First-principles data

amorphous InGaZnO4 of low density (5.53 g/cm³), O atom (bonded to 2 In, 1 Ga and 1 Zn; 3.79 Å from the defect) at interstitial H (charge +1; as a hydroxyl; nearest metals In at 2.5 Å, In at 2.6 Å, Ga at 2.9 Å, In at 3.2 Å and In at 3.5 Å) | HSE06 on r²SCAN geometries (remark: such values missed their lab check; a learned potential made the glass) | oxygen-17 quadrupolar coupling C_Q 2.04 MHz
amorphous In-Ga oxide (In:Ga = 2:1), O atom (bonded to 3 In and 1 Ga; 3.67 Å from the defect) at an O vacancy (charge 0; the missing O was bonded to 1 In and 2 Ga; nearest metals In at 1.8 Å, Ga at 1.8 Å, Ga at 2.7 Å, Ga at 3.0 Å and In at 3.6 Å) | DFT (r2SCAN) (remark: such values missed their lab check; a learned potential made the glass; the structure isn't a minimum in HSE06; it may ionize in a larger cell) | oxygen-17 quadrupolar coupling C_Q -2.50 MHz | η$_{Q}$ 0.61
amorphous In$_{2}$O$_{3}$, O atom (bonded to 4 In; 2.85 Å from the defect) at interstitial H (charge +1; as a hydroxyl; nearest metals In at 2.5 Å, In at 2.6 Å, In at 2.7 Å, In at 2.8 Å and In at 2.9 Å) | LAK on r²SCAN geometries (remark: such values missed their lab check; a learned potential made the glass) | oxygen-17 quadrupolar coupling C_Q -0.57 MHz
amorphous In-Zn mixed oxide with a molar In-to-Zn ratio of 2:1, O atom (bonded to 3 In at 2.07 to 2.20 Å), pristine, quenched model 5 | LAK on r²SCAN geometries (remark: such values missed their lab check; a learned potential made the glass; the sign means little, as η is near 1) | oxygen-17 quadrupolar coupling C_Q 3.04 MHz
amorphous In-Ga-Zn oxide (In:Ga:Zn = 2:1:3), O atom (bonded to 1 In, 2 Ga and 1 Zn; 3.78 Å from the defect) at interstitial H (charge -1; as a hydroxyl; nearest metals Zn at 2.5 Å, Zn at 2.6 Å, Zn at 2.6 Å, Ga at 2.7 Å and In at 2.7 Å) | LAK on r²SCAN geometries (remark: such values missed their lab check; a learned potential made the glass; it may ionize in a larger cell; metals trap two of the electrons, and in HSE06 such forms are almost never as stable as charge +1; the sign means little, as η is near 1) | oxygen-17 quadrupolar coupling C_Q -1.52 MHz
amorphous In-Ga oxide (In:Ga = 1:5), O atom (bonded to 3 Ga at 1.87 to 1.88 Å), defect-free, quenched sample 4 | LAK on r²SCAN geometries (remark: such values missed their lab check; a learned potential made the glass) | oxygen-17 quadrupolar coupling C_Q 6.17 MHz
amorphous Ga-Zn mixed oxide with a molar Ga-to-Zn ratio of 1:1, O atom (bonded to 4 Zn; 3.06 Å from the defect) at interstitial H (charge +1; as a hydroxyl; nearest metals Zn at 2.2 Å, Ga at 2.3 Å, Zn at 2.4 Å, Zn at 2.6 Å and Ga at 2.6 Å) | LAK on r²SCAN geometries (remark: such values missed their lab check; a learned potential made the glass) | oxygen-17 quadrupolar coupling C_Q 1.66 MHz
amorphous In-Ga-Zn oxide (In:Ga:Zn = 2:1:2), O atom (neighbours Ga at 1.93 Å (which has 4 O), Ga at 1.93 Å (4 O), Zn at 2.00 Å (4 O), Zn at 2.05 Å (2 O); 2.86 Å from the defect) at an O vacancy with one H 2.2 Å away (charge -1; as H on metal; the missing O was bonded to 2 In and 1 Zn; the metals nearest to the vacant site are Zn at 1.7 Å, In at 2.0 Å, In at 2.4 Å, Zn at 2.9 Å and Ga at 3.5 Å) | DFT (r2SCAN) (remark: such values missed their lab check; a learned potential made the glass; metals trap two of the electrons, and in HSE06 such forms are almost never as stable as charge +1) | oxygen-17 quadrupolar coupling C_Q 1.47 MHz | η$_{Q}$ 0.82
amorphous mixed oxide of indium, gallium and zinc in the atomic proportions 1:3:2, O atom (bonded to 2 Ga and 1 Zn; 3.91 Å from the defect) at interstitial H (charge -1; as H on metal; nearest metals Ga at 1.6 Å, Zn at 1.8 Å, Ga at 3.1 Å, In at 3.2 Å and Ga at 3.3 Å) | HSE06 on r²SCAN geometries (remark: such values missed their lab check; a learned potential made the glass; usually not the lowest form at this charge) | oxygen-17 quadrupolar coupling C_Q 6.14 MHz
amorphous mixed oxide of indium, gallium and zinc in the atomic proportions 1:3:6, O atom (bonded to 2 Ga and 2 Zn; to 1 Ga and 3 Zn without the defect; 3.92 Å from the defect) at an O vacancy (charge +2; the missing O was bonded to 1 Ga and 3 Zn; nearest metals Zn at 2.0 Å, Zn at 2.0 Å, Ga at 2.2 Å, Zn at 2.8 Å and Ga at 3.0 Å) | DFT (r2SCAN) (remark: such values missed their lab check; a learned potential made the glass; includes a lasting rearrangement of the glass) | oxygen-17 quadrupolar coupling C_Q 1.94 MHz | η$_{Q}$ 0.70
amorphous In-Zn mixed oxide with a molar In-to-Zn ratio of 1:2, O atom (bonded to 2 In and 2 Zn; 3.82 Å from the defect) at interstitial H (charge -1; as a hydroxyl; nearest metals Zn at 2.4 Å, Zn at 2.4 Å, Zn at 2.4 Å, Zn at 2.4 Å and In at 2.5 Å) | DFT (r2SCAN) (remark: such values missed their lab check; a learned potential made the glass; it may ionize in a larger cell; metals trap two of the electrons, and in HSE06 such forms are almost never as stable as charge +1) | oxygen-17 quadrupolar coupling C_Q -2.19 MHz | η$_{Q}$ 0.72
amorphous In-Ga-Zn oxide (In:Ga:Zn = 1:4:1), O atom (bonded to 2 Ga and 2 Zn; 3.76 Å from the defect) at interstitial H (charge +1; as a hydroxyl; nearest metals Zn at 2.5 Å, Ga at 2.5 Å, Ga at 2.6 Å, Zn at 2.6 Å and Ga at 2.7 Å) | HSE06 on r²SCAN geometries (remark: such values missed their lab check; a learned potential made the glass) | oxygen-17 quadrupolar coupling C_Q -2.05 MHz
amorphous In-Zn oxide (In:Zn = 1:5), O atom (bonded to 1 In and 3 Zn; 3.64 Å from the defect) at an O vacancy (charge +2; the missing O was bonded to 4 Zn; nearest metals Zn at 2.1 Å, Zn at 2.4 Å, Zn at 2.5 Å, Zn at 3.1 Å and Zn at 3.2 Å) | HSE06 on r²SCAN geometries (remark: such values missed their lab check; a learned potential made the glass; includes a lasting rearrangement of the glass) | oxygen-17 quadrupolar coupling C_Q -2.64 MHz
amorphous Ga-Zn mixed oxide with a molar Ga-to-Zn ratio of 5:1, O atom (bonded to 2 Ga and 1 Zn; 2.91 Å from the defect) at an O vacancy (charge 0; the missing O was bonded to 2 Ga and 1 Zn; nearest metals Ga at 1.6 Å, Ga at 1.7 Å, Zn at 2.6 Å, Ga at 3.0 Å and Ga at 3.3 Å) | HSE06 on r²SCAN geometries (remark: such values missed their lab check; a learned potential made the glass) | oxygen-17 quadrupolar coupling C_Q 6.13 MHz
amorphous mixed oxide of indium, gallium and zinc in the atomic proportions 2:3:1, O atom (bonded to 1 In and 2 Ga; 2.53 Å from the defect) at interstitial H (charge -1; as H on metal; nearest metals In at 1.9 Å, In at 2.0 Å, Ga at 3.0 Å, Ga at 3.2 Å and In at 3.4 Å) | LAK on r²SCAN geometries (remark: such values missed their lab check; a learned potential made the glass; the structure isn't a minimum in HSE06; usually not the lowest form at this charge; the sign means little, as η is near 1) | oxygen-17 quadrupolar coupling C_Q -3.96 MHz
amorphous In-Ga oxide (In:Ga = 1:1), O atom (bonded to 1 In and 1 Ga; to 1 In and 2 Ga without the defect; 2.92 Å from the defect) at interstitial H (charge -1; as H on metal; nearest metals Ga at 1.5 Å, Ga at 2.6 Å, Ga at 2.9 Å, In at 2.9 Å and Ga at 3.0 Å) | DFT (r2SCAN) (remark: such values missed their lab check; a learned potential made the glass; usually not the lowest form at this charge; includes a lasting rearrangement of the glass; the sign means little, as η is near 1) | oxygen-17 quadrupolar coupling C_Q 4.63 MHz | η$_{Q}$ 0.95
amorphous mixed oxide of indium, gallium and zinc in the atomic proportions 10:1:1, O atom (bonded to 4 In; 3.58 Å from the defect) at interstitial H (charge +1; as a hydroxyl; nearest metals In at 2.8 Å, In at 2.9 Å, In at 2.9 Å, In at 3.0 Å and In at 3.0 Å) | HSE06 on r²SCAN geometries (remark: such values missed their lab check; a learned potential made the glass; includes a lasting rearrangement of the glass) | oxygen-17 quadrupolar coupling C_Q 2.35 MHz
amorphous Ga-Zn oxide (Ga:Zn = 2:1), O atom (bonded to 1 Ga and 2 Zn at 1.84 to 1.96 Å), defect-free, quenched sample 5 | r²SCAN with semicore states (remark: such values missed their lab check; a learned potential made the glass) | oxygen-17 quadrupolar coupling C_Q 3.62 MHz
amorphous In-Ga mixed oxide with a molar In-to-Ga ratio of 3:1, O atom (bonded to 4 In; 3.53 Å from the defect) at interstitial H (charge +1; as a hydroxyl; nearest metals In at 2.7 Å, In at 2.7 Å, In at 2.8 Å, In at 2.9 Å and In at 3.0 Å) | LAK on r²SCAN geometries (remark: such values missed their lab check; a learned potential made the glass; includes a lasting rearrangement of the glass) | oxygen-17 quadrupolar coupling C_Q -1.30 MHz
amorphous Ga2O3, O atom (bonded to 3 Ga; 3.36 Å from the defect) at interstitial H (charge -1; as a hydroxyl; nearest metals Ga at 2.4 Å, Ga at 2.5 Å, Ga at 2.6 Å, Ga at 2.6 Å and Ga at 2.9 Å) | LAK on r²SCAN geometries (remark: such values missed their lab check; a learned potential made the glass; metals trap two of the electrons; includes a lasting rearrangement of the glass) | oxygen-17 quadrupolar coupling C_Q 4.39 MHz
amorphous mixed oxide of indium, gallium and zinc in the atomic proportions 3:1:1, O atom (bonded to 3 In and 1 Zn; 2.40 Å from the defect) at an O vacancy (charge +2; the missing O was bonded to 4 In; nearest metals In at 2.2 Å, In at 2.6 Å, In at 2.7 Å, In at 3.1 Å and In at 3.6 Å) | LAK on r²SCAN geometries (remark: such values missed their lab check; a learned potential made the glass) | oxygen-17 quadrupolar coupling C_Q 3.27 MHz
amorphous Ga-Zn mixed oxide with a molar Ga-to-Zn ratio of 1:2, O atom (bonded to 1 Ga and 2 Zn; to 1 Ga and 3 Zn without the defect; 1.98 Å from the defect) at interstitial H (charge -1; as a hydroxyl; nearest metals Zn at 2.5 Å, Ga at 2.5 Å, Zn at 2.6 Å, Zn at 2.7 Å and Zn at 3.0 Å) | LAK on r²SCAN geometries (remark: such values missed their lab check; a learned potential made the glass; metals trap two of the electrons, and in HSE06 such forms are almost never as stable as charge +1; includes a lasting rearrangement of the glass) | oxygen-17 quadrupolar coupling C_Q 4.24 MHz
amorphous mixed oxide of indium, gallium and zinc in the atomic proportions 5:1:3, O atom (bonded to 3 In; 3.78 Å from the defect) at interstitial H (charge +1; as a hydroxyl; nearest metals Zn at 2.4 Å, Ga at 2.4 Å, In at 2.4 Å, In at 2.5 Å and Zn at 2.6 Å) | DFT (r2SCAN) (remark: such values missed their lab check; a learned potential made the glass) | oxygen-17 quadrupolar coupling C_Q 4.50 MHz | η$_{Q}$ 0.86
amorphous mixed oxide of indium, gallium and zinc in the atomic proportions 4:1:1, O atom (bonded to 3 In and 1 Zn; 3.55 Å from the defect) at an O vacancy (charge +2; the missing O was bonded to 3 In and 1 Ga; nearest metals Ga at 2.3 Å, In at 2.6 Å, In at 2.6 Å, In at 2.6 Å and Zn at 2.7 Å) | LAK on r²SCAN geometries (remark: such values missed their lab check; a learned potential made the glass) | oxygen-17 quadrupolar coupling C_Q -1.85 MHz
amorphous Ga-Zn mixed oxide with a molar Ga-to-Zn ratio of 1:5, O atom (bonded to 4 Zn; 3.09 Å from the defect) at an O vacancy holding one H (charge +1; as H on metal; the missing O was bonded to 4 Zn; nearest metals Zn at 1.8 Å, Zn at 1.9 Å, Zn at 2.6 Å, Zn at 2.7 Å and Zn at 3.1 Å) | DFT (r2SCAN) (remark: such values missed their lab check; a learned potential made the glass) | oxygen-17 quadrupolar coupling C_Q -2.69 MHz | η$_{Q}$ 0.52
amorphous mixed oxide of indium, gallium and zinc in the atomic proportions 2:1:1, O atom (bonded to 2 In and 1 Ga; 2.59 Å from the defect) at two interstitial H from a split H2 (charge 0; as one H on metal and a hydroxyl; the metals nearest to either H are In at 1.7 Å, Zn at 2.5 Å, Ga at 2.6 Å, In at 2.6 Å and Ga at 3.0 Å) | DFT (r2SCAN) (remark: such values missed their lab check; a learned potential made the glass; the structure isn't a minimum in HSE06) | oxygen-17 quadrupolar coupling C_Q 4.26 MHz | η$_{Q}$ 0.72
amorphous mixed oxide of indium, gallium and zinc in the atomic proportions 3:2:1, O atom (neighbours Zn at 2.02 Å (which has 4 O), Zn at 2.08 Å (4 O), In at 2.13 Å (5 O), In at 2.44 Å (6 O), In at 2.45 Å (5 O); 2.45 Å from the defect) at interstitial H (charge -1; as H on metal; nearest metals In at 1.9 Å, In at 1.9 Å, Zn at 2.3 Å, In at 2.7 Å and Ga at 3.3 Å) | LAK on r²SCAN geometries (remark: such values missed their lab check; a learned potential made the glass; usually not the lowest form at this charge) | oxygen-17 quadrupolar coupling C_Q -1.23 MHz | η$_{Q}$ 0.36
amorphous mixed oxide of indium, gallium and zinc in the atomic proportions 5:1:6, O atom (bonded to 2 In and 1 Zn; 3.04 Å from the defect) at interstitial H (charge -1; as H on metal; nearest metals In at 1.8 Å, Ga at 2.2 Å, Zn at 2.6 Å, Zn at 2.7 Å and Ga at 2.9 Å) | DFT (r2SCAN) (remark: such values missed their lab check; a learned potential made the glass; usually not the lowest form at this charge; the sign means little, as η is near 1) | oxygen-17 quadrupolar coupling C_Q 3.74 MHz | η$_{Q}$ 0.91
amorphous In-Zn mixed oxide with a molar In-to-Zn ratio of 5:1, O atom (bonded to 3 In at 2.06 to 2.13 Å), pristine, quenched model 6 | LAK on r²SCAN geometries (remark: such values missed their lab check; a learned potential made the glass) | oxygen-17 quadrupolar coupling C_Q 3.54 MHz
amorphous In-Ga mixed oxide with a molar In-to-Ga ratio of 1:2, O atom (bonded to 3 In and 1 Ga; 3.70 Å from the defect) at interstitial H (charge -1; as H on metal; nearest metals Ga at 1.7 Å, In at 1.9 Å, Ga at 3.1 Å, Ga at 3.2 Å and In at 3.2 Å) | DFT (r2SCAN) (remark: such values missed their lab check; a learned potential made the glass; usually not the lowest form at this charge; includes a lasting rearrangement of the glass) | oxygen-17 quadrupolar coupling C_Q 1.93 MHz | η$_{Q}$ 0.67
amorphous mixed oxide of indium, gallium and zinc in the atomic proportions 1:2:1, O atom (bonded to 2 Ga and 1 Zn; 3.07 Å from the defect) at an O vacancy (charge 0; the missing O was bonded to 1 In and 2 Ga; nearest metals Ga at 1.6 Å, In at 1.9 Å, Ga at 2.4 Å, Zn at 2.8 Å and In at 3.6 Å) | HSE06 on r²SCAN geometries (remark: such values missed their lab check; a learned potential made the glass) | oxygen-17 quadrupolar coupling C_Q 4.55 MHz
amorphous In-Zn mixed oxide with a molar In-to-Zn ratio of 1:3, O atom (bonded to 1 In and 3 Zn at 1.92 to 2.20 Å), pristine, quenched model 6 | r²SCAN with semicore states (remark: such values missed their lab check; a learned potential made the glass) | oxygen-17 quadrupolar coupling C_Q 2.87 MHz